How well do first-principles methods describe palmierite-type K2Sr(SO4)2?

### Density
| source | value | notes |
|---|---|---|
| measured | 3.32 g/cm³ | kalistrontite, from X-ray cell |
| r²SCAN+rVV10 | 3.4 g/cm³ | calculated |
| r2SCAN meta-GGA | 3.32 g/cm³ | calculated |